DFT results

Formula & Case & Theory & Remark & Result \\
\hline
pristine Ru(0001) & reaction MoO2Cl2 → MoOCl2* + O* at a full inhibitor layer of butanethiol (bound by BuSH → C4H9S* + ½ H2; 5.7 per nm²), 1.57 nm² of surface per supercell & r²SCAN+rVV10 & not checked against measurements; the inhibitors move aside, over an unknown barrier & reaction energy to the adsorbed products, relative to the separated reactants -0.97 eV \\
Zn2SiO4 with an amorphous structure & reaction Si-O + H2O → Si-OH + H-O of one molecule with one Si-O bond, for cleavage of one typical Si–O bond of length 1.62 Å, Si center bound to 4 O, departing O bound to 1 Si and 2 Zn, angles at O of 120° and 141° to the bond & r²SCAN+rVV10 & this method missed its lab check on reaction energies; a learned potential made the glass; other bonds change too; the search is unsure in glasses with a metal; the attacked bond doesn't fully break & net reaction energy E_rxn (reference: molecule in vacuum and empty glass matrix, negative values favorable) 0.28 eV \\
glassy In2O3 & O atom (neighbours In at 2.04 Å (which has 4 O), In at 2.22 Å (6 O), In at 2.29 Å (6 O), In at 2.42 Å (6 O); 3.42 Å from the defect) at an O vacancy (charge +1; the missing O was bonded to 4 In; nearest metals In at 2.0 Å, In at 2.2 Å, In at 2.3 Å, In at 2.7 Å and In at 3.4 Å) & LAK on r²SCAN geometries & a learned potential made the glass; it may ionize in a larger cell; this form is never the stable one in HSE06 & local s spin magnetization inside the PAW sphere 0.003 electrons; p-projected spin density integrated over the atomic PAW sphere 0.038 electrons \\
Al(C2H5)Br2 adsorbed on an aluminum-terminated γ-TiAl(110) slab & - & rev-vdW-DF2 & this method missed its lab check & adsorption energy E_ads (negative = bound) -1.87 eV; formation energy relative to Al(s), HBr(g), CH4(g) and H2(g) -2.61 eV \\